Calculated properties

Rb2MgCdF6 in Fm-3m, (110) surface, 6.0 Å film | r²SCAN | calculated VBM–CBM gap 3.6 eV
tetragonal Al2Ni in I4/mmm, indium replacing aluminum (InAl) (10-fold site), 1 in 20 | r²SCAN | substitution energy 0.7 eV
CoCu2Al3 in P3m1, (11-20) surface, 4.1 Å film | PBEsol | work function 4.3 eV
cubic LuF3 in Pm-3m, sulfur replacing fluorine (SF), 1 in 24 | r²SCAN (remark: doubtful) | largest single-site spin moment (m_max) 0.744 Bohr magnetons
trigonal Sn6MgBa2 in P-3m1 | vdW-DF (remark: doubtful: it includes the strain energy of another functional's geometry) | formation energy per atom -0.4 eV per atom
tetragonal Cr3V5(110) surface in P4/mmm, 6.1 Å film | HSE06 (remark: doubtful: it includes the strain energy of another functional's geometry) | surface formation energy 3.1 J m-2
hexagonal Cu3Pt2Ba in P6/mmm | r²SCAN | stiffness matrix element C33 222.6 GPa | stiffness matrix element C44 55.68 GPa | Hill-averaged Poisson ratio 0.326 | longitudinal sound speed in the polycrystalline material 3.909 km/s | speed of sound (shear waves, polycrystal) 1.987 km/s | Debye temperature from elastic constants 253.6 K
In2GeSTe2 in I4mm | r²SCAN | mean atomic volume 27 Å³ per atom